{"compound": "Zr5AgGe3", "space_group": "#193", "method": "r²SCAN", "reflectance at 450 nm [%]": 44, "reflectance at 550 nm [%]": 52, "reflectance at 633 nm [%]": 52, "reflectance at 650 nm [%]": 52}
{"compound": "ErCu2In", "space_group": "#225", "method": "r²SCAN", "reflectance at 450 nm [%]": 41, "reflectance at 550 nm [%]": 53, "reflectance at 633 nm [%]": 49, "reflectance at 650 nm [%]": 50}